{"compound": "Cd2NF", "space_group": "I41/amd", "method": "r2SCAN+rVV10", "total magnetic moment per atom [μB per atom]": 0.0}
{"compound": "Gd8Si4O19", "space_group": "P1", "method": "DFT-r2SCAN", "remark": "the magnetic order is undecided", "total magnetic moment per atom [μB per atom]": 0.2}
{"compound": "MoLi2Te2", "space_group": "R-3c", "method": "r2SCAN+rVV10", "total magnetic moment per atom [μB per atom]": 0.0}
{"compound": "ReNbAlO6", "space_group": "Cmmm", "method": "DFT-r2SCAN", "total magnetic moment per atom [μB per atom]": 0.0}
{"compound": "TaCu16Gd7O32", "space_group": "P1", "method": "r2SCAN+U", "remark": "the magnetic order is undecided", "total magnetic moment per atom [μB per atom]": 0.2}
{"compound": "ReSb5O12(SO4)4", "space_group": "P1", "method": "r2SCAN+rVV10", "total magnetic moment per atom [μB per atom]": 0.0}
{"compound": "MnVP", "space_group": "P4/nmm", "method": "r2SCAN+rVV10", "total magnetic moment per atom [μB per atom]": 0.0}
{"compound": "W6La4O23F", "space_group": "P-1", "method": "DFT-HSE06", "total magnetic moment per atom [μB per atom]": 0.0}